Calculated properties

| Crystal | System | Method | Remark | Result |
|---|---|---|---|---|
| In-Ga-Zn oxide (amorphous, 1:4:1 metal atomic ratio) | O atom (bonded to 1 In and 2 Ga; to 2 In and 2 Ga without the defect; 3.24 Å from the defect) at interstitial H (charge +1; as a hydroxyl; nearest metals Ga at 2.3 Å, In at 2.8 Å, Ga at 3.0 Å, Zn at 3.1 Å and Ga at 3.2 Å) | LAK on r2SCAN geometries | such values missed their lab check; a learned potential made the glass; includes a lasting rearrangement of the glass | ¹⁷O quadrupolar coupling constant C_Q 4.47 MHz |
| amorphous In-Zn oxide (In:Zn = 2:1) | O atom (bonded to 3 In and 1 Zn at 2.10 to 2.30 Å), defect-free, quenched sample 7 | r2SCAN with semicore states | such values missed their lab check; a learned potential made the glass | ¹⁷O quadrupolar coupling constant C_Q 1.36 MHz |
| amorphous indium gallium oxide with an atomic In:Ga ratio of 1:2 | O atom (bonded to 1 In and 2 Ga at 1.84 to 2.21 Å), non-defective cell, melt-quench realization 5 | LAK on r2SCAN geometries | such values missed their lab check; a learned potential made the glass | ¹⁷O quadrupolar coupling constant C_Q 5.77 MHz |
| In-Ga-Zn oxide (amorphous, 1:3:2 metal atomic ratio) | O atom (bonded to 2 In and 2 Zn; 2.59 Å from the defect) at interstitial H (charge -1; as a hydroxyl; nearest metals Zn at 2.4 Å, Ga at 2.4 Å, In at 2.7 Å, Zn at 2.8 Å and Zn at 2.8 Å) | LAK on r2SCAN geometries | such values missed their lab check; a learned potential made the glass; metals trap two of the electrons, and in HSE06 such forms are almost never as stable as charge +1 | ¹⁷O quadrupolar coupling constant C_Q 1.48 MHz |
| amorphous InGaZnO4 | O atom (bonded to 1 Ga and 3 Zn; 3.66 Å from the defect) at an O vacancy with one H 4.2 Å away (charge -1; as H on metal; the missing O was bonded to 2 In, 1 Ga and 1 Zn; the metals nearest to the vacant site are In at 1.6 Å, In at 2.0 Å, Zn at 2.2 Å, Ga at 3.3 Å and Ga at 3.4 Å) | LAK on r2SCAN geometries | such values missed their lab check; a learned potential made the glass; metals trap two of the electrons, and in HSE06 such forms are almost never as stable as charge +1 | ¹⁷O quadrupolar coupling constant C_Q -3.48 MHz |
| amorphous Ga-Zn oxide (Ga:Zn = 1:1) | O atom (bonded to 1 Ga and 2 Zn; 3.66 Å from the defect) at an O vacancy (charge +2; the missing O was bonded to 1 Ga and 3 Zn; nearest metals Ga at 2.1 Å, Zn at 2.2 Å, Zn at 2.3 Å, Zn at 2.4 Å and Zn at 3.7 Å) | LAK on r2SCAN geometries | such values missed their lab check; a learned potential made the glass | ¹⁷O quadrupolar coupling constant C_Q 5.32 MHz |
| In-Ga-Zn oxide (amorphous, 5:1:3 metal atomic ratio) | O atom (bonded to 1 In and 3 Zn; 3.98 Å from the defect) at interstitial H (charge -1; as a hydroxyl; nearest metals In at 2.5 Å, In at 2.5 Å, Zn at 2.5 Å, In at 2.6 Å and In at 2.7 Å) | r2SCAN meta-GGA | such values missed their lab check; a learned potential made the glass; it may ionize in a larger cell; metals trap two of the electrons, and in HSE06 such forms are almost never as stable as charge +1; includes a lasting rearrangement of the glass | ¹⁷O quadrupolar coupling constant C_Q 2.07 MHz; η (EFG) 0.28 |
| amorphous gallium zinc oxide with an atomic Ga:Zn ratio of 2:1 | O atom (bonded to 2 Ga and 1 Zn; 2.77 Å from the defect) at interstitial H (charge -1; as a hydroxyl; nearest metals Zn at 2.3 Å, Ga at 2.4 Å, Zn at 2.9 Å, Ga at 2.9 Å and Ga at 3.1 Å) | r2SCAN meta-GGA | such values missed their lab check; a learned potential made the glass; metals trap two of the electrons; includes a lasting rearrangement of the glass | ¹⁷O quadrupolar coupling constant C_Q 5.06 MHz; η (EFG) 0.77 |
| amorphous In-Ga oxide (In:Ga = 2:1) | O atom (bonded to 2 In and 1 Ga; 3.08 Å from the defect) at interstitial H (charge -1; as H on metal; nearest metals Ga at 1.7 Å, In at 2.2 Å, In at 2.8 Å, Ga at 2.9 Å and Ga at 3.1 Å) | r2SCAN meta-GGA | such values missed their lab check; a learned potential made the glass; the structure isn't a minimum in HSE06; usually not the lowest form at this charge | ¹⁷O quadrupolar coupling constant C_Q 2.58 MHz; η (EFG) 0.15 |
| In-Ga-Zn oxide (amorphous, 2:1:2 metal atomic ratio) | O atom (bonded to 1 In, 1 Ga and 2 Zn; 3.13 Å from the defect) at an O vacancy (charge 0; the missing O was bonded to 1 Ga and 3 Zn; nearest metals Zn at 1.2 Å, Ga at 1.9 Å, Zn at 2.3 Å, Zn at 2.6 Å and Zn at 3.6 Å) | r2SCAN meta-GGA | such values missed their lab check; a learned potential made the glass | ¹⁷O quadrupolar coupling constant C_Q -2.65 MHz; η (EFG) 0.85 |
| amorphous indium gallium oxide with an atomic In:Ga ratio of 1:1 | O atom (bonded to 3 Ga; 3.12 Å from the defect) at an O vacancy (charge 0; the missing O was bonded to 1 In and 2 Ga; nearest metals Ga at 1.5 Å, In at 1.6 Å, Ga at 2.6 Å, Ga at 3.3 Å and In at 3.4 Å) | HSE06 on r2SCAN geometries | such values missed their lab check; a learned potential made the glass | ¹⁷O quadrupolar coupling constant C_Q 4.86 MHz |
| In-Ga-Zn oxide (amorphous, 4:1:1 metal atomic ratio) | O atom (bonded to 2 In and 1 Ga; 2.73 Å from the defect) at interstitial H (charge +1; as a hydroxyl; nearest metals Zn at 2.5 Å, In at 2.6 Å, In at 2.6 Å, In at 3.3 Å and Zn at 3.4 Å) | LAK on r2SCAN geometries | such values missed their lab check; a learned potential made the glass | ¹⁷O quadrupolar coupling constant C_Q 4.94 MHz |
| amorphous In-Zn oxide (In:Zn = 1:5) | O atom (bonded to 4 Zn; 3.83 Å from the defect) at an O vacancy (charge +2; the missing O was bonded to 4 Zn; nearest metals Zn at 2.1 Å, Zn at 2.4 Å, Zn at 2.5 Å, Zn at 3.1 Å and Zn at 3.2 Å) | r2SCAN meta-GGA | such values missed their lab check; a learned potential made the glass; includes a lasting rearrangement of the glass | ¹⁷O quadrupolar coupling constant C_Q 1.22 MHz; η (EFG) 0.82 |
| amorphous In-Zn oxide (In:Zn = 5:1) | O atom (bonded to 4 In; 2.70 Å from the defect) at an O vacancy holding one H (charge +1; as H on metal; the missing O was bonded to 4 In; nearest metals In at 2.0 Å, In at 2.3 Å, In at 2.5 Å, In at 2.9 Å and Zn at 3.4 Å) | r2SCAN meta-GGA | such values missed their lab check; a learned potential made the glass | ¹⁷O quadrupolar coupling constant C_Q 4.08 MHz; η (EFG) 0.36 |
| amorphous indium gallium oxide with an atomic In:Ga ratio of 3:1 | O atom (bonded to 2 In and 1 Ga; 3.94 Å from the defect) at interstitial H (charge +1; as a hydroxyl; nearest metals Ga at 2.4 Å, In at 2.6 Å, In at 2.7 Å, In at 2.9 Å and In at 3.1 Å) | LAK on r2SCAN geometries | such values missed their lab check; a learned potential made the glass | ¹⁷O quadrupolar coupling constant C_Q 3.44 MHz |
| In-Ga-Zn oxide (amorphous, 3:1:1 metal atomic ratio) | O atom (bonded to 3 In and 1 Zn; 2.82 Å from the defect) at an O vacancy (charge 0; the missing O was bonded to 2 In and 2 Zn; nearest metals In at 1.6 Å, In at 1.8 Å, Zn at 2.3 Å, Zn at 2.5 Å and Zn at 3.2 Å) | r2SCAN meta-GGA | such values missed their lab check; a learned potential made the glass; includes a lasting rearrangement of the glass | ¹⁷O quadrupolar coupling constant C_Q -3.02 MHz; η (EFG) 0.71 |
| amorphous Ga-Zn oxide (Ga:Zn = 5:1) | O atom (neighbours Ga at 1.86 Å (which has 4 O), Ga at 1.89 Å (4 O), Zn at 1.99 Å (4 O); 2.47 Å from the defect) at an O vacancy (charge +2; the missing O was bonded to 2 Ga and 1 Zn; nearest metals Zn at 2.1 Å, Ga at 2.4 Å, Ga at 2.6 Å, Ga at 2.9 Å and Ga at 3.2 Å) | LAK on r2SCAN geometries | such values missed their lab check; a learned potential made the glass | ¹⁷O quadrupolar coupling constant C_Q 4.98 MHz; η (EFG) 0.48 |
| amorphous indium zinc oxide with an atomic In:Zn ratio of 1:1 | O atom (bonded to 2 In and 2 Zn; to 2 In and 1 Zn without the defect; 2.71 Å from the defect) at interstitial H (charge -1; as H on metal; nearest metals In at 1.9 Å, Zn at 2.0 Å, In at 2.2 Å, In at 3.0 Å and In at 3.4 Å) | r2SCAN meta-GGA | such values missed their lab check; a learned potential made the glass; usually not the lowest form at this charge; includes a lasting rearrangement of the glass | ¹⁷O quadrupolar coupling constant C_Q -2.92 MHz; η (EFG) 0.76 |
| amorphous indium gallium oxide with an atomic In:Ga ratio of 1:5 | O atom (bonded to 3 Ga at 1.84 to 1.98 Å), non-defective cell, melt-quench realization 7 | LAK on r2SCAN geometries | such values missed their lab check; a learned potential made the glass | ¹⁷O quadrupolar coupling constant C_Q 4.74 MHz |
| amorphous In-Ga-Zn oxide (In:Ga:Zn = 1:2:1) | O atom (bonded to 2 Ga and 2 Zn; 3.97 Å from the defect) at an O vacancy holding two H (charge 0; as two H on metals; the missing O was bonded to 1 In, 1 Ga and 1 Zn; nearest metals Zn at 1.8 Å, Ga at 2.1 Å, In at 2.6 Å, Ga at 3.1 Å and Ga at 3.2 Å) | LAK on r2SCAN geometries | such values missed their lab check; a learned potential made the glass | ¹⁷O quadrupolar coupling constant C_Q 3.71 MHz |
| In-Ga-Zn oxide (amorphous, 2:3:1 metal atomic ratio) | O atom (bonded to 2 Ga and 1 Zn; to 2 Ga and 2 Zn without the defect; 2.36 Å from the defect) at an O vacancy (charge 0; the missing O was bonded to 1 In and 2 Ga; nearest metals In at 1.3 Å, Ga at 1.8 Å, Ga at 2.4 Å, In at 3.3 Å and Zn at 3.5 Å) | r2SCAN meta-GGA | such values missed their lab check; a learned potential made the glass | ¹⁷O quadrupolar coupling constant C_Q 4.81 MHz; η (EFG) 0.77 |
| amorphous In-Ga-Zn oxide (In:Ga:Zn = 1:3:6) | O atom (bonded to 1 Ga and 3 Zn; 3.64 Å from the defect) at an O vacancy (charge 0; the missing O was bonded to 1 Ga and 3 Zn; nearest metals Ga at 1.6 Å, Zn at 1.6 Å, Zn at 2.1 Å, Zn at 2.4 Å and Ga at 3.4 Å) | r2SCAN meta-GGA | such values missed their lab check; a learned potential made the glass | ¹⁷O quadrupolar coupling constant C_Q 2.37 MHz; η (EFG) 0.79 |
| amorphous In-Ga-Zn oxide (In:Ga:Zn = 5:1:6) | O atom (bonded to 2 In and 2 Zn; 2.57 Å from the defect) at interstitial H (charge +1; as a hydroxyl; nearest metals In at 2.4 Å, Zn at 2.5 Å, In at 2.6 Å, In at 2.7 Å and In at 3.0 Å) | HSE06 on r2SCAN geometries | such values missed their lab check; a learned potential made the glass | ¹⁷O quadrupolar coupling constant C_Q -3.16 MHz |
| amorphous In2O3 | O atom (bonded to 4 In; 3.42 Å from the defect) at interstitial H (charge +1; as a hydroxyl; nearest metals In at 2.4 Å, In at 2.7 Å, In at 2.8 Å, In at 2.9 Å and In at 3.7 Å) | LAK on r2SCAN geometries | such values missed their lab check; a learned potential made the glass; the sign means little, as η is near 1 | ¹⁷O quadrupolar coupling constant C_Q 2.89 MHz |
| amorphous indium zinc oxide with an atomic In:Zn ratio of 1:2 | O atom (bonded to 3 In and 1 Zn at 1.94 to 2.47 Å), non-defective cell, melt-quench realization 7 | LAK on r2SCAN geometries | such values missed their lab check; a learned potential made the glass | ¹⁷O quadrupolar coupling constant C_Q 2.64 MHz |
| Ga<sub>2</sub>O<sub>3</sub> with an amorphous structure | O atom (bonded to 3 Ga at 1.83 to 2.26 Å), non-defective cell, melt-quench realization 6 | r2SCAN with semicore states | such values missed their lab check; a learned potential made the glass | ¹⁷O quadrupolar coupling constant C_Q 5.35 MHz |
| In-Ga-Zn oxide (amorphous, 10:1:1 metal atomic ratio) | O atom (bonded to 4 In at 2.16 to 2.58 Å), non-defective cell, melt-quench realization 6 | r2SCAN with semicore states | such values missed their lab check; a learned potential made the glass | ¹⁷O quadrupolar coupling constant C_Q 3.37 MHz |
| In-Ga-Zn oxide (amorphous, 1:1:2 metal atomic ratio) | O atom (bonded to 1 In, 1 Ga and 1 Zn; 3.48 Å from the defect) at interstitial H (charge +1; as a hydroxyl; nearest metals Zn at 2.3 Å, Zn at 2.4 Å, Ga at 2.8 Å, Zn at 3.1 Å and Ga at 3.2 Å) | HSE06 on r2SCAN geometries | such values missed their lab check; a learned potential made the glass | ¹⁷O quadrupolar coupling constant C_Q 5.13 MHz |
| amorphous Ga-Zn oxide (Ga:Zn = 1:5) | O atom (bonded to 2 Ga and 2 Zn; to 1 Ga and 3 Zn without the defect; 2.31 Å from the defect) at an O vacancy (charge 0; the missing O was bonded to 2 Ga and 1 Zn; nearest metals Ga at 1.3 Å, Ga at 1.5 Å, Zn at 2.6 Å, Zn at 3.1 Å and Zn at 3.1 Å) | HSE06 on r2SCAN geometries | such values missed their lab check; a learned potential made the glass | ¹⁷O quadrupolar coupling constant C_Q -3.89 MHz |
| amorphous In-Ga-Zn oxide (In:Ga:Zn = 2:1:1) | O atom (bonded to 3 In and 1 Zn; to 2 In and 1 Zn without the defect; 2.52 Å from the defect) at an O vacancy with one H 2.3 Å away (charge -1; as H on metal; the missing O was bonded to 1 In and 2 Ga; the metals nearest to the vacant site are Ga at 1.7 Å, In at 1.7 Å, Ga at 2.2 Å, Zn at 3.2 Å and In at 3.2 Å) | HSE06 on r2SCAN geometries | such values missed their lab check; a learned potential made the glass; it may ionize in a larger cell; metals trap two of the electrons, and in HSE06 such forms are almost never as stable as charge +1; the sign means little, as η is near 1 | ¹⁷O quadrupolar coupling constant C_Q -3.86 MHz |
| amorphous gallium zinc oxide with an atomic Ga:Zn ratio of 1:2 | O atom (bonded to 1 Ga and 3 Zn; 3.58 Å from the defect) at an O vacancy (charge +2; the missing O was bonded to 1 Ga and 2 Zn; nearest metals Zn at 2.0 Å, Ga at 2.0 Å, Zn at 2.2 Å, Ga at 3.2 Å and Zn at 3.2 Å) | HSE06 on r2SCAN geometries | such values missed their lab check; a learned potential made the glass; includes a lasting rearrangement of the glass | ¹⁷O quadrupolar coupling constant C_Q 3.20 MHz |
| amorphous In-Ga-Zn oxide (In:Ga:Zn = 2:1:3) | O atom (bonded to 3 In at 2.10 to 2.23 Å), defect-free, quenched sample 3 | LAK on r2SCAN geometries | such values missed their lab check; a learned potential made the glass | ¹⁷O quadrupolar coupling constant C_Q 2.10 MHz |